{"compound": "BaCuO₆I", "space_group": "P312", "system": "S-for-O substitution, 2.08% S substitution", "method": "PBEsol", "remark": "doubtful: the cell isn't fully relaxed", "total magnetic moment per cell [μ_B]": 12, "largest single-site spin moment (m_max) [μ_B]": 0.901}
{"compound": "Mg3CdSe4", "space_group": "P-43m", "system": "neutral Cd vacancy, 32-atom cell", "method": "AM05", "total magnetic moment per cell [μ_B]": 2, "largest single-site spin moment (m_max) [μ_B]": 0.224}